Within r²SCAN+rVV10, a surface Si atom (bonded to 4 Ni and Si, and to F of the adsorbate; 0.1 Å above the adsorbate-free surface's top heavy atom) beside reacted SiMe3F (split into C3H9Si (on Si) and F (on Si)) on bare NiSi(010), in the setting Pnma, whose b is the shortest axis (coverage 0.89 per nm²) (remark: the thin slab distorts; the surface is metastable, as it has a lower form; other products may be lower) is found to have a Si-Ni bond length (min) of 2.26 Å, a largest bond length d(Si–Ni) of 2.44 Å, a d_Si-Si of 2.47 Å and a surface–adsorbate Si–F bond length of 1.62 Å.